Formula & Symmetry & Case & Functional & 365 nm extinction ratio as a wire-grid polarizer [dB] & 365 nm transmittance as a wire-grid polarizer [%] \\
\hline
trigonal Fe$_{2}$Co$_{3}$Ga & P$\bar{3}$m1, #164 & - & Meep, on r²SCAN & 31.3 & 68 \\
K2Cu3Ge5O14 & P-1 & - & Meep, on r²SCAN+U with the gap of HSE06 & 0.0 & 96 \\
ScNiAl2 & Cmcm & - & Meep, on r²SCAN & 25.9 & 65 \\
tetragonal NaCaBi$_{2}$ & P4/mmm, #123 & - & Meep, on r²SCAN & 16.1 & 65 \\
antifluorite magnesium silicide & - & - & Meep, on r²SCAN+rVV10 with the gap of HSE06 & 45.1 & 66 \\
hexagonal BaCuBi & P6$_{3}$/mmc, #194 & - & Meep, on r²SCAN+rVV10 & 26.7 & 65 \\
HgTh2N2 & I4/mmm & - & Meep, on r²SCAN & 17.3 & 71 \\
hexagonal TaMoSe$_{4}$ & P$\bar{6}$m2, #187 & - & Meep, on r²SCAN & 22.9 & 68 \\
BaMn2As2 & I4/mmm & gap: G0W0, wavelength: 365, period: 100, width: 30, height: 150 & Meep, on r²SCAN with the gap of VASP's G₀W₀@r²SCAN & 27.9 & 65 \\
famatinite (Cu$_{3}$SbS$_{4}$) & - & - & Meep, on r²SCAN & 18.8 & 69 \\
NbS2 & P-6m2 & - & Meep, on r²SCAN+rVV10 & 20.5 & 69 \\
Ba2Ir3O8 & C2/m & gap: own, wavelength: 365, period: 100, width: 30, height: 150 & Meep, on r²SCAN & 7.2 & 81 \\
hexagonal Sc$_{6}$ZnTe$_{2}$ & P$\bar{6}$2m, #189 & - & Meep, on r²SCAN & 19.6 & 65 \\
monoclinic Sm$_{5}$Ru$_{2}$ & C2/c, #15 & - & Meep, on r²SCAN & 30.3 & 68 \\
triclinic bismuth nickelate & - & - & Meep, on r²SCAN+U with the gap of HSE06 & 7.5 & 79 \\
triclinic Ca$_{3}$V$_{10}$O$_{25}$ & P1, #1 & - & Meep, on r²SCAN+U with the gap of HSE06 & 3.6 & 83 \\
cubic AcHg$_{2}$In & Fm$\bar{3}$m, #225 & - & Meep, on r²SCAN+rVV10 & 27.7 & 71 \\
trigonal Hf$_{3}$TaAl$_{2}$C$_{2}$ & P3m1, #156 & - & Meep, on r²SCAN & 30.9 & 65 \\
tetragonal Ca$_{3}$Ni$_{2}$O$_{6}$ & I4/mmm, #139 & - & Meep, on r²SCAN & 5.9 & 71 \\
monoclinic V$_{2}$Cu & P2$_{1}$/m, #11 & gap: HSE06, wavelength: 365, period: 100, width: 30, height: 150 & Meep, on r²SCAN & 36.7 & 67 \\
Y4ZnGa3 & Imm2 & gap: HSE06, wavelength: 365, period: 100, width: 30, height: 150 & Meep, on r²SCAN & 16.9 & 67 \\
Cu2ZnSiTe3S & Cm & - & Meep, on r²SCAN+rVV10 with the gap of HSE06 & 16.5 & 73 \\
V6RhSi & Pm-3 & - & Meep, on r²SCAN+rVV10 & 34.2 & 67 \\
cubic PaPb$_{3}$ & Pm$\bar{3}$m, #221 & - & Meep, on r²SCAN & 30.3 & 70 \\
MnP-type RhSb & - & - & Meep, on r²SCAN & 31.1 & 65 \\
cubic Mg$_{2}$Ir$_{6}$B & Fm$\bar{3}$m, #225 & - & Meep, on r²SCAN & 27.4 & 66 \\
hexagonal V$_{5}$Ge$_{3}$ & P6$_{3}$/mcm, #193 & - & Meep, on r²SCAN & 30.5 & 65 \\
tetragonal Ba$_{5}$Ga$_{2}$Bi & I4/mcm, #140 & - & Meep, on r²SCAN & 21.4 & 65 \\
orthorhombic Pt$_{2}$Cu & Pnma, #62 & - & Meep, on r²SCAN & 24.3 & 68 \\
orthorhombic ZrSe$_{5}$ & Cmcm, #63 & - & Meep, on r²SCAN & 12.9 & 71 \\
monoclinic Cd$_{2}$Mn$_{3}$O$_{8}$ & C2/m, #12 & - & Meep, on r²SCAN+U with the gap of HSE06 & 2.0 & 94 \\
YScS2 & R-3m & - & Meep, on r²SCAN & 1.4 & 74 \\